Relaxed structures from a DFT study of Mo(CO)6 adsorbed on Si-terminated tetragonal MoSi2(112) precovered with 4.8 CH3 per nm²

They can include metastable forms and reference structures, such as a clean host or a free molecule. Learned potentials proposed many of the starting structures, and made any amorphous part.

A slab (C14H24Mo33O6Si80), relaxed in rev-vdW-DF2 with the first 64 atoms held:
157
Lattice="12.8556 0 0 -0.0108 12.8556 0 0 0 30" pbc="T T F"
Si 0.033 0.033 6
Si 6.461 0.033 6
Si 3.244 3.247 6
Si 9.672 3.247 6
Si 0.028 6.461 6
Si 6.456 6.461 6
Si 3.239 9.675 6
Si 9.667 9.675 6
Si 4.03 0.817 6.673
Si 10.458 0.817 6.673
Si 0.814 4.031 6.673
Si 7.242 4.031 6.673
Si 4.025 7.245 6.673
Si 10.453 7.245 6.673
Si 0.808 10.459 6.673
Si 7.236 10.459 6.673
Mo 1.63 1.631 7.321
Mo 8.058 1.631 7.321
Mo 4.841 4.845 7.321
Mo 11.269 4.845 7.321
Mo 1.624 8.059 7.321
Mo 8.052 8.059 7.321
Mo 4.836 11.273 7.321
Mo 11.263 11.273 7.321
Si 5.657 2.445 7.968
Si 12.085 2.445 7.968
Si 2.44 5.659 7.968
Si 8.868 5.659 7.968
Si 5.652 8.873 7.968
Si 12.079 8.873 7.968
Si 2.435 12.087 7.968
Si 8.863 12.087 7.968
Si 0.015 0.015 8.641
Si 6.443 0.015 8.641
Si 3.226 3.229 8.641
Si 9.654 3.229 8.641
Si 0.01 6.443 8.641
Si 6.438 6.443 8.641
Si 3.221 9.657 8.641
Si 9.649 9.657 8.641
Mo 4.042 0.829 9.289
Mo 10.47 0.829 9.289
Mo 0.826 4.043 9.289
Mo 7.253 4.043 9.289
Mo 4.037 7.257 9.289
Mo 10.465 7.257 9.289
Mo 0.82 10.471 9.289
Mo 7.248 10.471 9.289
Si 1.642 1.643 9.937
Si 8.069 1.643 9.937
Si 4.853 4.857 9.937
Si 11.281 4.857 9.937
Si 1.636 8.071 9.937
Si 8.064 8.071 9.937
Si 4.847 11.285 9.937
Si 11.275 11.285 9.937
Si 5.639 2.427 10.609
Si 12.066 2.427 10.609
Si 2.422 5.641 10.609
Si 8.85 5.641 10.609
Si 5.633 8.855 10.609
Si 12.061 8.855 10.609
Si 2.417 12.069 10.609
Si 8.845 12.069 10.609
Mo 6.44 0.012 11.249
Mo 9.651 3.226 11.249
Mo 0.007 6.44 11.249
Mo 3.218 9.654 11.249
Mo 0.012 0.012 11.252
Mo 3.223 3.226 11.256
Mo 6.434 6.439 11.253
Mo 9.645 9.653 11.251
Si 4.023 0.813 11.873
Si 10.452 0.81 11.874
Si 0.81 4.023 11.873
Si 7.235 4.025 11.876
Si 4.019 7.238 11.876
Si 10.447 7.239 11.874
Si 0.802 10.453 11.874
Si 7.23 10.453 11.874
Si 1.633 1.635 12.772
Si 8.064 1.638 12.763
Si 4.844 4.848 12.773
Si 11.275 4.851 12.762
Si 1.631 8.065 12.762
Si 8.056 8.063 12.766
Si 4.842 11.279 12.763
Si 11.268 11.278 12.764
Mo 5.631 2.415 13.129
Mo 12.054 2.417 13.124
Mo 2.41 5.633 13.129
Mo 8.841 5.631 13.127
Mo 5.623 8.846 13.127
Mo 12.051 8.845 13.126
Mo 2.407 12.057 13.125
Mo 8.835 12.058 13.127
Si 0.042 0.042 13.842
Si 6.478 0.039 13.836
Si 9.683 3.257 13.836
Si 0.033 6.48 13.835
Si 6.464 6.469 13.842
Si 3.249 9.686 13.836
Si 9.676 9.684 13.839
Si 3.251 3.254 13.851
Si 4.024 0.737 14.478
Si 10.41 0.781 14.486
Si 0.729 4.029 14.474
Si 7.217 3.973 14.489
Si 3.967 7.22 14.488
Si 10.405 7.206 14.487
Si 0.771 10.411 14.486
Si 7.196 10.412 14.486
C 4.024 0.651 16.382
C 10.378 0.779 16.391
C 0.642 4.03 16.377
C 7.238 3.961 16.394
C 3.954 7.237 16.393
C 10.399 7.189 16.392
C 0.767 10.377 16.39
C 7.18 10.402 16.392
H 9.354 0.995 16.735
H 7.441 2.938 16.749
H 12.453 4.198 16.688
H 10.657 6.179 16.75
H 2.93 7.442 16.748
H 0.985 9.353 16.734
H 4.186 12.462 16.692
H 3.034 0.955 16.755
H 4.798 1.294 16.825
H 11.068 1.523 16.813
H 0.952 3.042 16.75
H 6.25 4.263 16.773
H 8.004 4.642 16.794
H 1.283 4.808 16.819
H 4.252 6.247 16.77
H 9.386 7.427 16.756
H 11.112 7.913 16.811
H 4.635 8 16.797
H 7.421 9.39 16.753
H 6.17 10.658 16.75
H 12.622 10.655 16.76
H 1.509 11.069 16.815
H 7.903 11.118 16.811
H 10.647 12.635 16.762
O 3.842 3.837 17.699
O 0.593 0.588 18.329
C 3.295 3.35 18.587
C 1.226 1.28 18.995
O 0.059 4.745 19.984
C 0.88 3.946 20.072
Mo 2.349 2.509 20.204
O 4.627 0.25 20.285
C 3.812 1.061 20.27
C 3.458 3.731 21.435
C 1.433 1.702 21.864
O 4.074 4.418 22.122
O 0.927 1.262 22.797

A slab (C14H24Mo33O6Si80), relaxed in rev-vdW-DF2 with the first 64 atoms held:
157
Lattice="12.8556 0 0 -0.0108 12.8556 0 0 0 30" pbc="T T F"
Si 0.033 0.033 6
Si 6.461 0.033 6
Si 3.244 3.247 6
Si 9.672 3.247 6
Si 0.028 6.461 6
Si 6.456 6.461 6
Si 3.239 9.675 6
Si 9.667 9.675 6
Si 4.03 0.817 6.673
Si 10.458 0.817 6.673
Si 0.814 4.031 6.673
Si 7.242 4.031 6.673
Si 4.025 7.245 6.673
Si 10.453 7.245 6.673
Si 0.808 10.459 6.673
Si 7.236 10.459 6.673
Mo 1.63 1.631 7.321
Mo 8.058 1.631 7.321
Mo 4.841 4.845 7.321
Mo 11.269 4.845 7.321
Mo 1.624 8.059 7.321
Mo 8.052 8.059 7.321
Mo 4.836 11.273 7.321
Mo 11.263 11.273 7.321
Si 5.657 2.445 7.968
Si 12.085 2.445 7.968
Si 2.44 5.659 7.968
Si 8.868 5.659 7.968
Si 5.652 8.873 7.968
Si 12.079 8.873 7.968
Si 2.435 12.087 7.968
Si 8.863 12.087 7.968
Si 0.015 0.015 8.641
Si 6.443 0.015 8.641
Si 3.226 3.229 8.641
Si 9.654 3.229 8.641
Si 0.01 6.443 8.641
Si 6.438 6.443 8.641
Si 3.221 9.657 8.641
Si 9.649 9.657 8.641
Mo 4.042 0.829 9.289
Mo 10.47 0.829 9.289
Mo 0.826 4.043 9.289
Mo 7.253 4.043 9.289
Mo 4.037 7.257 9.289
Mo 10.465 7.257 9.289
Mo 0.82 10.471 9.289
Mo 7.248 10.471 9.289
Si 1.642 1.643 9.937
Si 8.069 1.643 9.937
Si 4.853 4.857 9.937
Si 11.281 4.857 9.937
Si 1.636 8.071 9.937
Si 8.064 8.071 9.937
Si 4.847 11.285 9.937
Si 11.275 11.285 9.937
Si 5.639 2.427 10.609
Si 12.066 2.427 10.609
Si 2.422 5.641 10.609
Si 8.85 5.641 10.609
Si 5.633 8.855 10.609
Si 12.061 8.855 10.609
Si 2.417 12.069 10.609
Si 8.845 12.069 10.609
Mo 6.44 0.012 11.249
Mo 9.651 3.226 11.25
Mo 0.007 6.44 11.249
Mo 3.218 9.653 11.249
Mo 0.012 0.011 11.255
Mo 3.222 3.225 11.252
Mo 6.434 6.439 11.251
Mo 9.645 9.654 11.253
Si 4.024 0.811 11.875
Si 10.454 0.809 11.874
Si 0.808 4.025 11.875
Si 7.235 4.025 11.874
Si 4.019 7.239 11.874
Si 10.446 7.239 11.874
Si 0.8 10.454 11.872
Si 7.231 10.452 11.874
Si 1.633 1.634 12.771
Si 8.063 1.637 12.762
Si 4.845 4.849 12.765
Si 11.275 4.851 12.765
Si 1.631 8.065 12.762
Si 8.057 8.063 12.766
Si 4.842 11.279 12.763
Si 11.267 11.276 12.773
Mo 5.629 2.417 13.127
Mo 12.055 2.418 13.128
Mo 2.412 5.631 13.127
Mo 8.84 5.631 13.126
Mo 5.624 8.844 13.126
Mo 12.052 8.842 13.125
Mo 2.409 12.056 13.128
Mo 8.833 12.06 13.127
Si 0.043 0.039 13.848
Si 6.471 0.044 13.837
Si 3.253 3.255 13.841
Si 9.679 3.261 13.837
Si 0.04 6.47 13.837
Si 6.465 6.469 13.839
Si 3.257 9.68 13.835
Si 9.676 9.683 13.845
Si 3.999 0.764 14.487
Si 10.39 0.802 14.481
Si 0.766 3.995 14.488
Si 7.198 3.989 14.486
Si 3.988 7.195 14.487
Si 10.423 7.189 14.485
Si 0.808 10.374 14.473
Si 7.184 10.425 14.485
C 4.002 0.748 16.392
C 10.338 0.801 16.387
C 0.748 4 16.393
C 7.187 3.973 16.392
C 10.423 7.142 16.39
C 3.97 7.189 16.392
C 0.807 10.312 16.376
C 7.133 10.423 16.389
H 9.304 0.991 16.721
H 12.585 4.233 16.745
H 10.619 6.111 16.723
H 2.96 7.448 16.75
H 0.971 9.272 16.704
H 6.101 10.626 16.72
H 12.674 10.631 16.741
H 4.217 12.584 16.747
H 3.001 1.021 16.762
H 4.744 1.447 16.804
H 11.006 1.562 16.817
H 1.014 2.999 16.765
H 7.438 2.962 16.75
H 6.174 4.217 16.752
H 1.45 4.74 16.804
H 7.903 4.694 16.812
H 4.208 6.177 16.756
H 9.43 7.439 16.765
H 11.182 7.814 16.816
H 4.694 7.903 16.811
H 7.42 9.427 16.764
H 1.584 10.958 16.81
H 7.808 11.176 16.819
H 10.623 12.661 16.751
O 0.632 0.599 18.003
O 10.174 10.191 18.14
C 0.1 12.812 18.802
C 10.849 10.737 18.895
O 1.401 9.404 19.878
C 0.61 10.226 20.024
Mo 12.043 11.695 20.268
C 10.623 0.309 20.451
O 9.823 1.131 20.532
C 0.371 12.624 21.673
C 11.153 10.606 21.773
O 1.045 0.28 22.46
O 10.661 10.002 22.618

A slab (C14H24Mo33O6Si80), relaxed in rev-vdW-DF2 with the first 64 atoms held:
157
Lattice="12.8556 0 0 -0.0108 12.8556 0 0 0 30" pbc="T T F"
Si 0.033 0.033 6
Si 6.461 0.033 6
Si 3.244 3.247 6
Si 9.672 3.247 6
Si 0.028 6.461 6
Si 6.456 6.461 6
Si 3.239 9.675 6
Si 9.667 9.675 6
Si 4.03 0.817 6.673
Si 10.458 0.817 6.673
Si 0.814 4.031 6.673
Si 7.242 4.031 6.673
Si 4.025 7.245 6.673
Si 10.453 7.245 6.673
Si 0.808 10.459 6.673
Si 7.236 10.459 6.673
Mo 1.63 1.631 7.321
Mo 8.058 1.631 7.321
Mo 4.841 4.845 7.321
Mo 11.269 4.845 7.321
Mo 1.624 8.059 7.321
Mo 8.052 8.059 7.321
Mo 4.836 11.273 7.321
Mo 11.263 11.273 7.321
Si 5.657 2.445 7.968
Si 12.085 2.445 7.968
Si 2.44 5.659 7.968
Si 8.868 5.659 7.968
Si 5.652 8.873 7.968
Si 12.079 8.873 7.968
Si 2.435 12.087 7.968
Si 8.863 12.087 7.968
Si 0.015 0.015 8.641
Si 6.443 0.015 8.641
Si 3.226 3.229 8.641
Si 9.654 3.229 8.641
Si 0.01 6.443 8.641
Si 6.438 6.443 8.641
Si 3.221 9.657 8.641
Si 9.649 9.657 8.641
Mo 4.042 0.829 9.289
Mo 10.47 0.829 9.289
Mo 0.826 4.043 9.289
Mo 7.253 4.043 9.289
Mo 4.037 7.257 9.289
Mo 10.465 7.257 9.289
Mo 0.82 10.471 9.289
Mo 7.248 10.471 9.289
Si 1.642 1.643 9.937
Si 8.069 1.643 9.937
Si 4.853 4.857 9.937
Si 11.281 4.857 9.937
Si 1.636 8.071 9.937
Si 8.064 8.071 9.937
Si 4.847 11.285 9.937
Si 11.275 11.285 9.937
Si 5.639 2.427 10.609
Si 12.066 2.427 10.609
Si 2.422 5.641 10.609
Si 8.85 5.641 10.609
Si 5.633 8.855 10.609
Si 12.061 8.855 10.609
Si 2.417 12.069 10.609
Si 8.845 12.069 10.609
Mo 6.435 0.015 11.24
Mo 6.437 6.437 11.244
Mo 3.226 3.22 11.256
Mo 9.655 3.234 11.253
Mo 0.019 6.449 11.252
Mo 3.217 9.659 11.258
Mo 9.648 9.661 11.256
Mo 0.013 12.854 11.303
Si 4.017 0.812 11.882
Si 0.82 4.016 11.889
Si 7.253 4.026 11.905
Si 4.034 7.225 11.884
Si 10.431 7.248 11.889
Si 7.22 10.44 11.868
Si 10.433 0.85 11.985
Si 0.805 10.465 11.954
Si 8.039 1.589 12.581
Si 11.291 4.884 12.576
Si 1.653 7.994 12.626
Si 1.637 1.646 12.73
Si 11.258 11.249 12.745
Si 4.857 11.296 12.748
Si 4.856 4.833 12.756
Si 8.052 8.062 12.783
Mo 5.639 2.399 13.132
Mo 12.054 2.473 13.123
Mo 2.432 5.614 13.127
Mo 8.841 5.625 13.142
Mo 5.616 8.848 13.121
Mo 12.048 8.812 13.117
Mo 8.802 12.022 13.11
Mo 2.453 12.06 13.178
Si 6.54 0.035 13.819
Si 3.293 3.223 13.841
Si 0.071 6.425 13.833
Si 6.5 6.448 13.823
Si 3.321 9.668 13.833
Si 9.698 9.661 13.837
Si 12.73 0.205 13.854
Si 9.987 3.586 14.106
Si 4.231 0.606 14.478
Si 7.421 3.655 14.489
Si 0.857 3.921 14.514
Si 4.155 7.032 14.506
Si 10.499 7.11 14.517
Si 7.176 10.403 14.488
Si 1.072 9.48 14.586
Si 10.176 0.359 14.877
H 2.066 12.112 15.185
C 0.99 12.493 15.285
C 8.922 2.785 15.414
O 9.211 1.511 15.753
H 1.116 0.555 15.886
H 0.49 11.737 15.9
H 11.173 11.319 16.209
C 4.168 0.519 16.379
C 0.917 3.984 16.414
C 4.136 7.162 16.404
C 10.689 7.191 16.414
C 7.099 10.431 16.386
C 10.738 12.3 16.45
C 1.115 9.366 16.489
H 3.202 7.634 16.739
H 11.67 7.607 16.68
H 1.162 8.295 16.748
H 6.049 10.543 16.702
H 4.06 12.324 16.698
H 5.083 0.936 16.817
H 3.311 1.086 16.774
H 1.028 2.967 16.825
O 4.551 3.749 16.839
H 12.826 4.394 16.797
H 1.754 4.602 16.768
H 4.182 6.158 16.848
H 4.986 7.758 16.766
H 9.906 7.832 16.845
H 7.468 9.472 16.779
H 7.689 11.254 16.812
C 5.708 3.747 16.903
H 10.59 6.188 16.854
O 7.566 6.921 16.906
H 0.185 9.764 16.924
H 1.979 9.875 16.943
H 11.463 0.034 17.046
C 7.701 5.772 16.951
H 9.839 12.138 17.065
Mo 7.709 3.764 17.273
C 7.515 1.79 17.841
C 9.702 3.704 17.826
O 7.373 0.721 18.248
O 10.795 3.621 18.178
C 7.205 4.27 19.14
O 6.923 4.571 20.221

A slab (C14H24Mo33O6Si80), relaxed in rev-vdW-DF2 with the first 64 atoms held:
157
Lattice="12.8556 0 0 -0.0108 12.8556 0 0 0 30" pbc="T T F"
Si 0.033 0.033 6
Si 6.461 0.033 6
Si 3.244 3.247 6
Si 9.672 3.247 6
Si 0.028 6.461 6
Si 6.456 6.461 6
Si 3.239 9.675 6
Si 9.667 9.675 6
Si 4.03 0.817 6.673
Si 10.458 0.817 6.673
Si 0.814 4.031 6.673
Si 7.242 4.031 6.673
Si 4.025 7.245 6.673
Si 10.453 7.245 6.673
Si 0.808 10.459 6.673
Si 7.236 10.459 6.673
Mo 1.63 1.631 7.321
Mo 8.058 1.631 7.321
Mo 4.841 4.845 7.321
Mo 11.269 4.845 7.321
Mo 1.624 8.059 7.321
Mo 8.052 8.059 7.321
Mo 4.836 11.273 7.321
Mo 11.263 11.273 7.321
Si 5.657 2.445 7.968
Si 12.085 2.445 7.968
Si 2.44 5.659 7.968
Si 8.868 5.659 7.968
Si 5.652 8.873 7.968
Si 12.079 8.873 7.968
Si 2.435 12.087 7.968
Si 8.863 12.087 7.968
Si 0.015 0.015 8.641
Si 6.443 0.015 8.641
Si 3.226 3.229 8.641
Si 9.654 3.229 8.641
Si 0.01 6.443 8.641
Si 6.438 6.443 8.641
Si 3.221 9.657 8.641
Si 9.649 9.657 8.641
Mo 4.042 0.829 9.289
Mo 10.47 0.829 9.289
Mo 0.826 4.043 9.289
Mo 7.253 4.043 9.289
Mo 4.037 7.257 9.289
Mo 10.465 7.257 9.289
Mo 0.82 10.471 9.289
Mo 7.248 10.471 9.289
Si 1.642 1.643 9.937
Si 8.069 1.643 9.937
Si 4.853 4.857 9.937
Si 11.281 4.857 9.937
Si 1.636 8.071 9.937
Si 8.064 8.071 9.937
Si 4.847 11.285 9.937
Si 11.275 11.285 9.937
Si 5.639 2.427 10.609
Si 12.066 2.427 10.609
Si 2.422 5.641 10.609
Si 8.85 5.641 10.609
Si 5.633 8.855 10.609
Si 12.061 8.855 10.609
Si 2.417 12.069 10.609
Si 8.845 12.069 10.609
Mo 6.44 0.012 11.249
Mo 9.651 3.226 11.249
Mo 0.007 6.44 11.249
Mo 3.218 9.654 11.249
Mo 0.012 0.012 11.253
Mo 3.223 3.225 11.255
Mo 6.434 6.439 11.252
Mo 9.645 9.653 11.251
Si 4.022 0.813 11.872
Si 10.453 0.81 11.874
Si 0.809 4.023 11.874
Si 7.235 4.025 11.875
Si 4.019 7.238 11.875
Si 10.447 7.239 11.874
Si 0.802 10.453 11.874
Si 7.23 10.453 11.874
Si 1.633 1.635 12.773
Si 8.064 1.638 12.763
Si 4.844 4.848 12.772
Si 11.275 4.851 12.762
Si 1.631 8.065 12.764
Si 8.056 8.063 12.765
Si 4.842 11.279 12.762
Si 11.268 11.277 12.766
Mo 5.631 2.415 13.128
Mo 12.055 2.418 13.126
Mo 2.411 5.632 13.128
Mo 8.841 5.631 13.127
Mo 5.623 8.845 13.127
Mo 12.051 8.845 13.126
Mo 2.408 12.056 13.125
Mo 8.835 12.058 13.126
Si 0.041 0.042 13.844
Si 6.478 0.039 13.835
Si 3.252 3.254 13.849
Si 9.681 3.259 13.837
Si 0.033 6.478 13.836
Si 6.463 6.469 13.841
Si 3.25 9.685 13.837
Si 9.675 9.684 13.839
Si 4.026 0.737 14.474
Si 10.402 0.788 14.485
Si 0.734 4.026 14.48
Si 7.207 3.98 14.488
Si 3.971 7.214 14.488
Si 10.403 7.208 14.486
Si 0.775 10.407 14.485
Si 7.194 10.414 14.487
C 4.027 0.667 16.377
C 10.353 0.785 16.389
C 0.673 4.025 16.385
C 7.215 3.964 16.393
C 3.955 7.222 16.393
C 10.394 7.191 16.392
C 0.776 10.361 16.39
C 7.176 10.407 16.392
H 3.038 0.98 16.745
H 9.322 0.986 16.722
H 7.441 2.944 16.746
H 12.491 4.203 16.713
H 10.649 6.18 16.749
H 2.936 7.448 16.746
H 0.978 9.33 16.724
H 6.165 10.662 16.75
H 4.187 12.483 16.701
H 4.802 1.316 16.813
H 11.028 1.54 16.819
H 0.979 3.033 16.752
H 6.216 4.238 16.765
H 7.96 4.662 16.802
H 1.33 4.794 16.819
H 4.231 6.223 16.766
H 9.381 7.432 16.753
H 11.109 7.913 16.812
H 4.653 7.968 16.802
H 7.418 9.395 16.756
H 12.637 10.652 16.765
H 1.531 11.036 16.816
H 7.898 11.123 16.812
H 10.633 12.645 16.764
O 3.828 3.828 17.924
O 0.54 0.554 18.164
C 3.301 3.216 18.743
C 1.206 1.133 18.903
O 4.601 12.716 19.951
C 3.817 0.683 20.065
Mo 2.384 2.152 20.244
C 0.939 3.614 20.36
O 0.128 4.428 20.402
C 3.553 3.153 21.613
C 1.493 1.12 21.788
O 4.207 3.711 22.377
O 1 0.549 22.655

A slab (C14H24Mo33O6Si80), relaxed in rev-vdW-DF2 with the first 64 atoms held:
157
Lattice="12.8556 0 0 -0.0108 12.8556 0 0 0 30" pbc="T T F"
Si 0.033 0.033 6
Si 6.461 0.033 6
Si 3.244 3.247 6
Si 9.672 3.247 6
Si 0.028 6.461 6
Si 6.456 6.461 6
Si 3.239 9.675 6
Si 9.667 9.675 6
Si 4.03 0.817 6.673
Si 10.458 0.817 6.673
Si 0.814 4.031 6.673
Si 7.242 4.031 6.673
Si 4.025 7.245 6.673
Si 10.453 7.245 6.673
Si 0.808 10.459 6.673
Si 7.236 10.459 6.673
Mo 1.63 1.631 7.321
Mo 8.058 1.631 7.321
Mo 4.841 4.845 7.321
Mo 11.269 4.845 7.321
Mo 1.624 8.059 7.321
Mo 8.052 8.059 7.321
Mo 4.836 11.273 7.321
Mo 11.263 11.273 7.321
Si 5.657 2.445 7.968
Si 12.085 2.445 7.968
Si 2.44 5.659 7.968
Si 8.868 5.659 7.968
Si 5.652 8.873 7.968
Si 12.079 8.873 7.968
Si 2.435 12.087 7.968
Si 8.863 12.087 7.968
Si 0.015 0.015 8.641
Si 6.443 0.015 8.641
Si 3.226 3.229 8.641
Si 9.654 3.229 8.641
Si 0.01 6.443 8.641
Si 6.438 6.443 8.641
Si 3.221 9.657 8.641
Si 9.649 9.657 8.641
Mo 4.042 0.829 9.289
Mo 10.47 0.829 9.289
Mo 0.826 4.043 9.289
Mo 7.253 4.043 9.289
Mo 4.037 7.257 9.289
Mo 10.465 7.257 9.289
Mo 0.82 10.471 9.289
Mo 7.248 10.471 9.289
Si 1.642 1.643 9.937
Si 8.069 1.643 9.937
Si 4.853 4.857 9.937
Si 11.281 4.857 9.937
Si 1.636 8.071 9.937
Si 8.064 8.071 9.937
Si 4.847 11.285 9.937
Si 11.275 11.285 9.937
Si 5.639 2.427 10.609
Si 12.066 2.427 10.609
Si 2.422 5.641 10.609
Si 8.85 5.641 10.609
Si 5.633 8.855 10.609
Si 12.061 8.855 10.609
Si 2.417 12.069 10.609
Si 8.845 12.069 10.609
Mo 0.027 0.033 11.235
Mo 6.447 0.003 11.229
Mo 9.656 3.235 11.24
Mo 0.009 6.452 11.233
Mo 9.638 9.634 11.231
Mo 3.226 9.654 11.238
Mo 3.217 3.22 11.314
Mo 6.434 6.438 11.257
Si 4.015 0.822 11.884
Si 10.483 0.778 11.864
Si 0.826 4.034 11.861
Si 7.224 4.031 11.88
Si 4.033 7.235 11.892
Si 10.464 7.255 11.913
Si 7.237 10.448 11.871
Si 0.775 10.493 11.893
Si 1.639 8.081 12.538
Si 11.238 4.821 12.57
Si 4.827 4.836 12.747
Si 1.616 1.59 12.752
Si 8.088 1.651 12.766
Si 8.067 8.053 12.755
Si 4.861 11.28 12.776
Mo 5.643 2.397 13.113
Mo 12.036 2.41 13.133
Mo 2.367 5.646 13.147
Mo 8.841 5.608 13.142
Mo 5.641 8.847 13.12
Si 11.4 11.41 13.076
Mo 2.418 12.043 13.116
Mo 8.851 12.065 13.108
Mo 12.066 8.856 13.155
Si 6.55 0.013 13.799
Si 9.7 3.272 13.82
Si 6.482 6.462 13.836
Si 3.283 9.657 13.803
Si 9.724 9.704 13.786
Si 3.434 3.368 14.106
Si 0.383 6.9 14.216
Si 0.194 0.169 14.267
Si 0.591 4.113 14.337
Si 4.238 0.504 14.481
Si 10.341 0.839 14.465
Si 7.286 3.856 14.494
Si 10.658 6.856 14.497
Si 3.997 7.207 14.519
Si 7.336 10.302 14.493
Si 0.882 10.379 14.504
C 12.173 6.044 15.486
O 12.508 4.716 15.688
C 3.237 3.353 16.029
C 0.421 0.51 16.152
C 10.045 0.815 16.343
H 2.398 2.709 16.338
H 3.007 4.38 16.348
C 4.325 0.268 16.377
H 0.217 1.569 16.367
C 7.236 3.78 16.394
C 4.113 7.262 16.416
C 1.116 10.214 16.392
C 7.257 10.432 16.388
H 1.444 0.258 16.457
H 8.974 1.024 16.503
H 4.152 3 16.523
H 1.232 9.145 16.627
H 4.356 12.039 16.57
H 7.117 2.729 16.706
H 4.841 8.018 16.742
H 2.022 10.749 16.714
H 6.282 10.853 16.679
H 10.243 12.667 16.744
H 5.217 0.742 16.814
H 6.363 4.345 16.758
H 4.436 6.28 16.798
O 7.747 7.001 16.808
H 7.339 9.431 16.836
H 8.057 11.074 16.782
H 12.576 12.76 16.756
H 3.434 0.662 16.885
H 10.64 1.561 16.885
H 8.139 4.193 16.86
C 8.902 6.949 16.885
H 3.129 7.487 16.855
O 10.739 10.086 16.935
C 10.881 8.938 16.991
H 0.258 10.595 16.959
Mo 10.897 6.925 17.293
C 10.704 4.928 17.776
C 0.014 6.888 17.917
O 10.556 3.841 18.124
O 1.099 6.832 18.297
C 10.338 7.369 19.166
O 10.031 7.625 20.25
